Calculated properties

Within r2SCAN+rVV10, a surface Cu atom (bonded to 9 Cu, and to Cl of the adsorbate; level with the adsorbate-free surface's top heavy atom; one of 4 alike) beside reacted SiMeCl3 (split into CH3Cl2Si (on Cu) and Cl (on Cu)) on pristine copper (111) substrate (surface concentration Γ = 1.14 nm⁻²) (remark: other products may be lower) is found to have a Cu-Cu bond length (min) of 2.49 Å, a longest Cu–Cu bond length of 2.59 Å and a r(Cu_surf–Cl_ads) of 2.36 Å.

Cleavage through a sheet of interstitial H in the (111) plane of Al (Fm-3m) (1.61 H per nm² or 1 per 9 primitive cells of the plane, neutral cell, cut between atomic planes 2.30 Å apart) was studied in PBEsol on rescaled r2SCAN geometries, where its change in relaxed ideal work of fracture per H atom (energy at the new surface minus that in the bulk, negative if embrittling) equals -0.48 eV and its relaxed (W_sep − W_sep,pure)/W_sep,pure equals -6.4 %.

Within r2SCAN+rVV10, one Co atom on a free-standing octahedral (1T) HfSe2 monolayer missing one Se atom from the upper face and a nearest Se atom from the lower face (TS for passing through the sheet) is found to have an atom-to-midplane distance of the sheet of 0.44 Å, a QTAIM charge of Co of -0.60 e, a Hirshfeld moment on Co of 1.35 μB, a total magnetisation of 1 μB, a minimum Co–Hf distance of 2.38 Å and a minimum Co–Se distance of 2.63 Å.

Tricarbonyl(trimethylenemethane)ruthenium adsorbed on a full inhibitor layer of ethanol (bound by EtOH → C2H5O* + ½ H2; 5.7 per nm²), less one molecule per cell, on clean (0001) surface of ruthenium (A = 1.57 nm² per cell) was studied in transition-state theory on optB88-vdW//r2SCAN+rVV10 (remark: not checked against measurements; it binds more strongly between the inhibitors; with estimated vibrations), where its lg(k_des/s⁻¹), molecular desorption, T = 150 °C equals 12.6.

an adlayer of dmap on Al/Ni-terminated NiAl(110) (0.94 nm² cell, dmap: 1-dimethylamino-2-propoxide) was studied in rev-vdW-DF2 (remark: not checked against measurements), where its integral formation energy per adsorbate at 1.1 nm⁻² coverage, vs. CH4(g), H2O(g), NH3(g) and H2(g) equals 2.96 eV, its integral formation energy per adsorbate at 2.1 nm⁻² coverage, vs. CH4(g), H2O(g), NH3(g) and H2(g) equals 3.29 eV, its integral formation energy per adsorbate at 3.2 nm⁻² coverage, vs. CH4(g), H2O(g), NH3(g) and H2(g) equals 3.48 eV and its integral formation energy per adsorbate at 4.3 nm⁻² coverage, vs. CH4(g), H2O(g), NH3(g) and H2(g) equals 3.66 eV.

The reaction Si-N + H2O → Si-OH + H-N of one molecule with one Si-N bond in glassy Si2N2O (after reaction at one 1.88 Å bond chosen for a low-lying TS, a site with 4 N neighbors on the attacked Si and 3 Si on the leaving N, at 89° and 156° to the bond) was studied in r2SCAN+rVV10 (remark: a learned potential made the glass), where its separation between the Si under attack and the departing N equals 3.01 Å, its Si–O_mol distance at the attacked Si equals 1.64 Å, its d(O_molecule–H_transferred) equals 1.79 Å and its d(N_leaving–H_transferred) equals 1.02 Å.

Within r²SCAN, C on Al's site next to Cl on O's site in alpha-Al2O3 (R-3c) (charge +2, atom: C with 3 O at 1.29 to 1.30 Å, part of the defect) is found to have a ground-state Bader charge of C of 2.31 e.

One Cl2 molecule in low-density non-crystalline SiO2 (most stable site in a single supercell, center 3.13 Å from the nearest unperturbed host atom, shortest guest–host distance d(Cl–O) = 3.14 Å, static) was studied in r2SCAN+rVV10 (remark: the glass is a bond-switching model), where its total Bader charge of the molecule equals 0.01 e, its intramolecular bond length equals 1.986 Å, its maximum host-atom displacement equals 0.04 Å and its glass strain energy equals 0.01 eV.

A C atom (bonded to H and 2 C, and to W of the surface; C-C 1.45 to 1.46 Å, C-surface W 2.19 Å; one of 2 alike) of intact adsorbed pyridine on pristine tungsten (110) substrate (surface concentration Γ = 0.88 nm⁻²) was studied in RPBE ΔSCF on r2SCAN+rVV10 geometries (remark: not checked against measurements), where its core-level C 1s binding-energy shift (relative to C bonded to H and 2 C in gaseous pyridine, 1.39 and 1.39 Å from its heavy neighbours, after adding the adsorbate-free surface's work function) equals -1.95 eV.

La on Hf's site in monoclinic HfO2 (P21/c) (charge 0, spin 1/2, about C1 symmetry, nucleus: Hf with 7 O at 2.03 to 2.22 Å, 3.12 Å from the atom with the most spin) was studied in HSE (remark: the isotropic part lacks core polarization), where its ¹⁷⁷Hf HFC principal value Aii (lowest in magnitude) equals -6.93 MHz, its ¹⁷⁷Hf principal hyperfine coupling constant (middle by magnitude) equals -7.05 MHz and its principal component of A(¹⁷⁷Hf) with the largest absolute value equals -7.94 MHz.

Within r2SCAN+rVV10, SiCl2 on the 2×1 reconstructed Si(100) surface terminated by one H per dimer atom (not dissociated, surface concentration 0.85E14 cm-2) (remark: at best metastable, as a reacted form is lower in r2SCAN+rVV10) is found to have a surface deformation energy of 0.04 eV, a deformation energy of the adsorbate of 0.01 eV, an adsorbate-surface interaction energy E_int at the adsorbed geometry of -0.68 eV, an Ec^nl contribution to E_ads of -0.32 eV, a zero-point energy change upon adsorption (ΔZPE) of 0.03 eV and an ω_max of the adsorbate (harmonic) of 477 cm^-1.

A Zn atom (neighbours O at 1.90, 1.92, 1.94 and 2.12 Å; nearest metal Zn at 2.66 Å; 3.96 Å from the defect) at interstitial H (charge 0; as H on metal; nearest metals Zn at 1.7 Å, Zn at 2.0 Å, Zn at 3.0 Å, Zn at 3.2 Å and In at 3.3 Å) in amorphous mixed oxide of indium, gallium and zinc in the atomic proportions 1:1:4 was studied in HSE06 on r2SCAN geometries (remark: a learned potential made the glass; the structure isn't a minimum in HSE06; the isotropic part lacks core polarization; this form is never the stable one in HSE06), where its isotropic part of the ⁶⁷Zn hyperfine interaction equals -7.0 MHz, its smallest-magnitude principal value of the ⁶⁷Zn hyperfine tensor equals -6.3 MHz, its intermediate-magnitude ⁶⁷Zn A-tensor principal component equals -6.7 MHz and its principal ⁶⁷Zn hyperfine coupling constant of largest magnitude equals -7.9 MHz.